Simulation summary

MgCd$_3$Se$_2$Te$_2$ (Amm2, orthorhombic) | PBEsol+D3 | calculated widest gap near the Fermi level 0.819 eV | calculated gap between filled and empty levels 0.819 eV